DFT results

[rev-vdW-DF2//r²SCAN+rVV10] N2H4 adsorbed on Si(111), with one Cl on each top Si atom, coverage 0.87 per nm², intact (remark: not checked against measurements): adsorption energy, negative when adsorption is favourable = -0.18 eV
[r²SCAN+rVV10] SiH2Cl2(ads) on bare α-phase Al2O3(1-102), coverage 0.82 per nm², intact (remark: not checked against measurements): adsorption energy, negative when adsorption is favourable = -2.23 eV
[ωB97M-V//r²SCAN+rVV10] SiH3(NMe2) adsorbed on fluorinated anatase TiO2(001), with 4.7 terminal F per nm², coverage 0.78 per nm², intact (remark: not checked against measurements; the real surface's reconstruction is left out): adsorption energy, negative when adsorption is favourable = -1.44 eV
[RPBE-D3//r²SCAN+rVV10] acetylacetone (enol) adsorbed on bare rutile GeO2(110), coverage 0.93 per nm², intact (remark: depends on the slab's thickness; at best metastable, as a reacted form is lower in r2SCAN+rVV10): adsorption energy, negative when adsorption is favourable = -1.20 eV
[RPBE//rev-vdW-DF2] atomic Cl adsorbed on Ni/Si-terminated NiSi(111) precovered with 1.9 Me-amd per nm², 1.54 nm² cell, Me-amd: N,N'-dimethylacetamidinate (remark: the same calculation in rev-vdW-DF2 missed its lab check on clean surfaces; the layer rearranges into a higher form than its reference, and a lower one may exist; the search may have missed a lower arrangement of the layer): surface binding energy of the adsorbate, E_b (negative if bound) = -3.81 eV
[rev-vdW-DF2] Al(acac)(CH3)2 adsorbed on Pt(111), acac: acetylacetonate (remark: this method missed its lab check; a bond is so stretched that an adsorbate may be little more than its pieces; some starts fell apart, so it may be short-lived): surface binding energy of the adsorbate, E_b (negative if bound) = -1.74 eV, ΔE_form (ref. Al(s), CH4(g), H2O(g), H2(g)) = 2.93 eV
[HSE06-D3//r²SCAN+rVV10] SnCl4 adsorbed on the clean m-ZrO2(-111) surface, coverage 0.75 per nm², intact (remark: not checked against measurements): adsorption energy, negative when adsorption is favourable = -2.94 eV
[rev-vdW-DF2] Nb(CH3)3Cl2 adsorbate on Si-terminated NbSi2(10-12) bearing 9.8 H atoms nm⁻², 1.53 nm² cell (remark: this method missed its lab check on clean surfaces; the layer rearranges into a higher form than its reference, and a lower one may exist): surface binding energy of the adsorbate, E_b (negative if bound) = -1.09 eV, change in E_ads with respect to the pristine surface (positive = less strongly bound) = 0.63 eV
[rev-vdW-DF2] AlF2I surface species on a NiAl(100) slab with aluminum termination (remark: this method missed its lab check): surface binding energy of the adsorbate, E_b (negative if bound) = -2.90 eV, ΔE_form (ref. Al(s), HF(g), HI(g), H2(g)) = -6.28 eV
[r²SCAN+rVV10//rev-vdW-DF2] Al(dmap)Cl2 adsorbed on Al-terminated Ni2Al3(10-11), dmap: 1-dimethylamino-2-propoxide (remark: the same calculation in rev-vdW-DF2 missed its lab check): surface binding energy of the adsorbate, E_b (negative if bound) = -2.20 eV, formation energy, reference states Al(s), CH4(g), H2O(g), NH3(g), HCl(g) and H2(g) = -1.36 eV
[RPBE//rev-vdW-DF2] Al(CH3CH(CH2)CH3)2(iPr-amd) adsorbed on Al/Cu-terminated θ-CuAl2(101), iPr-amd: N,N'-diisopropylacetamidinate (remark: the same calculation in rev-vdW-DF2 missed its lab check): surface binding energy of the adsorbate, E_b (negative if bound) = 1.25 eV, ΔE_form (ref. Al(s), CH4(g), NH3(g), H2(g)) = 15.06 eV
[rev-vdW-DF2//r²SCAN+rVV10] N2H4-adsorbed hydroxylated bixbyite In2O3 (111) surface, 3.4 bridging OH groups/nm², coverage 0.56 per nm², intact (remark: not checked against measurements): adsorption energy, negative when adsorption is favourable = -1.27 eV
[RPBE-D3//r²SCAN+rVV10] SiHMe3 adsorbed on hydroxylated wurtzite ZnO(10-10), with 3.0 terminal OH, 3.0 bridging OH and 3.0 H2O per nm², coverage 0.75 per nm², intact (remark: not checked against measurements): adsorption energy, negative when adsorption is favourable = -0.53 eV
[HSE06-D3//r²SCAN+rVV10] O3 adsorbed on α-cristobalite SiO2(101) with 4.9 Si-H per nm², coverage 0.61 per nm², intact (remark: not checked against measurements; at best metastable, as a reacted form is lower in r2SCAN+rVV10): adsorption energy, negative when adsorption is favourable = -0.15 eV
[r²SCAN+rVV10//rev-vdW-DF2] BH2OC(CH3)(CHC(CH3)(O)) adsorbed on the Rh (100) facet (remark: the same calculation in rev-vdW-DF2 missed its lab check; a lower, chelated state may have been missed; some starts fell apart, so it may be short-lived): surface binding energy of the adsorbate, E_b (negative if bound) = -2.76 eV, E_f (vs. BH3(g), H2O(g), CH4(g), H2(g)) = 1.49 eV
[RPBE//rev-vdW-DF2] Ir(acac)(CO)2 adsorbed on Ir(111) precovered with 3.7 NH per nm², 1.61 nm² cell, acac: acetylacetonate (remark: the same calculation in rev-vdW-DF2 missed its lab check on clean surfaces; the layer has a lower arrangement that the search missed; the search may have missed a lower arrangement of the layer): surface binding energy of the adsorbate, E_b (negative if bound) = -0.41 eV, change in E_ads with respect to the pristine surface (positive = less strongly bound) = 0.55 eV